DFT results

crystal  space group  method  remark  net magnetization [μ_B/atom]  lab value
ErWC₂ (erbium tungsten carbide)  Pnma  DFT-r2SCAN  4f moments left out  0.00  -
Ti4GaAlN2  P-6m2  DFT-HSE06  -  0.00  -
intermetallic GdIn₃  Pm-3m  DFT-r2SCAN  -  0.00  -
Ti₄TaN₄ (titanium tantalum nitride)  I4/m  DFT-r2SCAN  -  0.00  -
chalcopyrite GaAlP₂  -  DFT-r2SCAN  -  0.00  -
In11CrMo12O48  Cmmm  r²SCAN+U  the magnetic order is undecided  0.21  -
intermetallic LaPt₈  I4/mmm  DFT-r2SCAN  -  0.00  -
CoZr32Te31  Cm  DFT-r2SCAN  the magnetic order is undecided  0.01  -
Y₂PtSi (yttrium platinum silicide)  Amm2  DFT-r2SCAN  -  0.00  -
columbite MgNb₂O₆  -  DFT-HSE06  -  0.00  -
Heusler Co₂TaAl  -  DFT-r2SCAN  -  0.50  saturation moment per atom = 0.375 μB (L2_1)
Lu₃SbO₇  Cmcm  DFT-r2SCAN  -  0.00  -
intermetallic YSc₃Ni₄  P2₁/m  DFT-r2SCAN  -  0.00  -
intermetallic Li₂SrMg₁₀  Fmmm  DFT-r2SCAN  -  0.00  -
beta-CrPO₄  -  r²SCAN+U+rVV10  -  0.00  -
TiGe₂O₆  P-31m  DFT-r2SCAN  -  0.00  -
Ge7CF32  I-43m  DFT-r2SCAN  -  0.00  -
orthorhombic LaYO3  Pnma  HSEsol  -  0.00  -
CdTi(BO3)2  R-3  DFT-r2SCAN  -  0.00  -
SnS2  Fd-3m  r²SCAN+rVV10  -  0.00  -
Al₄ZrO₈ (aluminum zirconium oxide)  C2/m  DFT-HSE06  -  0.00  -
intermetallic Hf₂VAl₃  R-3m  DFT-r2SCAN  -  0.00  -
LuIn₇Ga₂₄O₄₈ (lutetium indium gallium oxide)  Cm  B3LYP  -  0.00  -
Tl2Mg(CO3)2  R-3  r²SCAN+rVV10  -  0.00  -